First-principles data

According to DFT (r2SCAN), a S substitutional on P paired with the H interstitial in GaP (net charge 0 e) (remark: such values missed their lab check, which had only other elements; one k-point can split like atoms by about 0.3 eV) has a P 2p BE shift vs. defect-free bulk in the initial-state approximation (single atom 4.5 Å from the defect centre, higher-valued of 2 environments at this distance) of 0.08 eV and an initial-state ΔBE(P 2p) vs. defect-free crystal (single atom at r = 6.0 Å from defect center) of -0.12 eV.